First-principles data

- SrCaLa2Rh (P4/mmm): r²SCAN interband ε2 at 0.5 eV 44, interband ε2 at 0.75 eV 43, interband ε2 at 1 eV 25, interband ε2 at 1.25 eV 19, interband ε2 at 1.5 eV 17, interband ε2 at 2 eV 15
- BaAg₂Ga₃ (Cmcm, No. 63): r²SCAN interband ε2 at 0.5 eV 40, interband ε2 at 0.75 eV 31, interband ε2 at 1 eV 46, interband ε2 at 1.25 eV 45, interband ε2 at 1.5 eV 34, interband ε2 at 2 eV 26
- Zr₃Pd₄ (R-3, No. 148): r²SCAN interband ε2 at 3 eV 14, interband ε2 at 5 eV 11
- WPt (Amm2, No. 38): r²SCAN interband ε2 at 0.5 eV 80, interband ε2 at 0.75 eV 60, interband ε2 at 1 eV 54, interband ε2 at 1.25 eV 41, interband ε2 at 1.5 eV 38, interband ε2 at 2 eV 34
- MgPd₄Te (Amm2, No. 38): r²SCAN interband ε2 at 3 eV 9.2, interband ε2 at 5 eV 5.7
- CaLa₅Al₃ (P6₃/mcm, No. 193): r²SCAN interband ε2 at 0.5 eV 54, interband ε2 at 0.75 eV 38, interband ε2 at 1 eV 39, interband ε2 at 1.25 eV 35, interband ε2 at 1.5 eV 31, interband ε2 at 2 eV 23
- Mg₄Pt₃Au (P4/mmm, No. 123): r²SCAN interband ε2 at 0.5 eV 88, interband ε2 at 0.75 eV 54, interband ε2 at 1 eV 30, interband ε2 at 1.25 eV 20, interband ε2 at 1.5 eV 17, interband ε2 at 2 eV 16
- BaCaZn2Si2 (P-3m1): r²SCAN interband ε2 at 0.5 eV 14, interband ε2 at 0.75 eV 8.9, interband ε2 at 1 eV 8.3, interband ε2 at 1.25 eV 12, interband ε2 at 1.5 eV 20, interband ε2 at 2 eV 16